HfO2 (Pca21), Al on Hf's site next to interstitial H, charge +1, spin 1/2, about C1 symmetry, nucleus: O with 3 Hf at 2.08 to 2.20 Å and 1 O at 2.29 Å, 2.29 Å from the atom with the most spin by PBEsol on HSE06 geometries (remark: a lower, rearranged state exists; the electron may be partly the host's own) -> isotropic ¹⁷O hyperfine constant A_iso -33.5 MHz, ¹⁷O dipolar hyperfine coupling T (A∥ = a_iso + 2T) -51.1 MHz, eQV_zz/h at the ¹⁷O nucleus -4.10 MHz, site spin magnetisation (Voronoi-cell integration) 0.327 electrons
monoclinic ZrO₂ (P2₁/c, No. 14), hydrogen-chlorine pair (Hᵢ–Cl_{O}), charge +1, spin 1/2, on the O site with 3 Zr at a mean 2.09 Å, about C1 symmetry, nucleus: O with 4 Zr at 2.11 to 2.30 Å, 2.11 Å from the atom with the most spin by HSE06 (remark: this charge is never the stable one) -> isotropic ¹⁷O hyperfine constant A_iso 1.09 MHz, ¹⁷O dipolar hyperfine coupling T (A∥ = a_iso + 2T) -7.71 MHz, eQV_zz/h at the ¹⁷O nucleus -0.54 MHz, EFG asymmetry (V_xx − V_yy)/V_zz 0.74, site spin magnetisation (Voronoi-cell integration) 0.074 electrons, p-orbital spin population in the atom's PAW sphere 0.019 electrons
alpha-Al2O3 (R-3c), C on O's site next to Y on Al's site, charge +3, spin 1/2, about C1 symmetry, nucleus: O with 3 Al at 1.81 to 1.92 Å and 1 Y at 2.48 Å, 2.6 Å from the atom with the most spin by DD-PBE0 on HSE06 geometries -> isotropic ¹⁷O hyperfine constant A_iso -8.08 MHz, ¹⁷O dipolar hyperfine coupling T (A∥ = a_iso + 2T) -3.73 MHz, eQV_zz/h at the ¹⁷O nucleus 2.63 MHz, site spin magnetisation (Voronoi-cell integration) 0.023 electrons
HfZrO4 (Pc), W on Hf's site next to interstitial H, polar orthorhombic phase, Hf and Zr in alternate (001) planes, charge -1, spin 1, about C1 symmetry, nucleus: O with 1 Hf at 2.03 Å and 2 Zr at 2.03 to 2.13 Å, 2.93 Å from the atom with the most spin by DD-PBE0 on HSE06 geometries -> isotropic ¹⁷O hyperfine constant A_iso -6.05 MHz, ¹⁷O dipolar hyperfine coupling T (A∥ = a_iso + 2T) -0.77 MHz, eQV_zz/h at the ¹⁷O nucleus 0.85 MHz, site spin magnetisation (Voronoi-cell integration) 0.016 electrons
cubic MgO (Fm3̄m, No. 225), sodium-sodium pair (Na_{Mg}–Na_{Mg}), charge 0, spin 1, about D2h symmetry, nucleus: O with 4 Mg at 2.05 to 2.19 Å and 2 Na at 2.30 Å, with the most spin, mean of 2 alike by r²SCAN on HSE06 geometries (remark: HSE06, which gave the structure, may spread the hole too far; in a test radical the isotropic part was over 25% off the all-electron value) -> isotropic ¹⁷O hyperfine constant A_iso -28.2 MHz, ¹⁷O dipolar hyperfine coupling T (A∥ = a_iso + 2T) -38.9 MHz